DFT results

Formula  Symmetry  Theory  Largest principal refractive index at 532 nm
Ba3Pb3Ti5GeO18  Cm, #8  r²SCAN with the gap of HSE06, with independent particles  2.35